Computed values

We ran r²SCAN on YPt2GeSi (space group P4/nmm, No. 129) and found that its states at the Fermi level per eV per atom of its element (Y 4d) is 0.71, its states at the Fermi level per eV per atom of its element (Pt 5d) is 0.35, its states at the Fermi level per eV per atom of its element (Ge 4s) is 0.11, its states at the Fermi level per eV per atom of its element (Ge 4p) is 0.26 and its states at the Fermi level per eV per atom of its element (Si 3p) is 0.45.

When VMn2Zn (space group P4/mmm, No. 123) is calculated with r²SCAN, the states at the Fermi level per eV per atom of its element (V 3d) is 0.16, the states at the Fermi level per eV per atom of its element (Mn 3d) is 0.17 and the states at the Fermi level per eV per atom of its element (Zn 3d) is 0.002.

We ran r²SCAN on V2Pd9Te (space group P4/mmm, No. 123) and found that its states at the Fermi level per eV per atom of its element (V 3d) is 0.88, its states at the Fermi level per eV per atom of its element (Pd 4d) is 0.42, its states at the Fermi level per eV per atom of its element (Te 5s) is 0.021 and its states at the Fermi level per eV per atom of its element (Te 5p) is 0.71.

When La5Al2 (space group Ibam) is calculated with r²SCAN, the states at the Fermi level per eV per atom of its element (La 5d) is 1.09, the states at the Fermi level per eV per atom of its element (La 4f) is 0.11 and the states at the Fermi level per eV per atom of its element (Al 3p) is 0.39.